Simulation summary

C12H12CuN2O7S (P-1) by r2SCAN+rVV10 → nearest neighbours (O–S) 1.46 Å, nearest neighbours (Cu–O) 1.88 Å
rhombohedral Ga₃Ni₄ (R3̄) by DFT-r2SCAN → plasma frequency 4.87 eV, rms Fermi velocity 4.43 ×10⁵ m/s, resistivity times mean free path 9.87 ×10⁻¹⁶ Ω m², lowest plasma frequency 4.43 eV, highest plasma frequency 5.08 eV, resistivity times mean free path along best axis 9.24 ×10⁻¹⁶ Ω m²